Simulation summary

1. a Si dangling bond (backed by three C) with added S near the interface of SiO2 on the polar faces of 4H-SiC, 0.8 Å into the 4H-SiC from interface 1, the Si face, (0001), of 4H-SiC against SiO2: HISS (remark: one site in one model; a lower structure may be missing; the passivant also bonds to other atoms; its rebonding leaves an atom further out short of a bond; its depth differs with its charge; the same calculation in HSE06 missed its lab check) +1/0 trap level above the valence band edge of 4H-SiC 1.09 eV